First-principles data

Q: What does r²SCAN give for SrNi₂B₂ (space group Cmcm)?
A: The ΔHf is -0.39 eV per atom.

Task: estimate the r²SCAN result for U3Cu4P4N2 (space group I4/mmm).
Answer: ΔHf -0.94 eV per atom

Q: What does GGA-PBEsol give for CaThF₆ (space group Cmmm)?
A: The ΔHf is -4.06 eV per atom.

Task: estimate the r²SCAN result for CuGa3P2Se2 (space group P-4m2).
Answer: ΔHf -0.54 eV per atom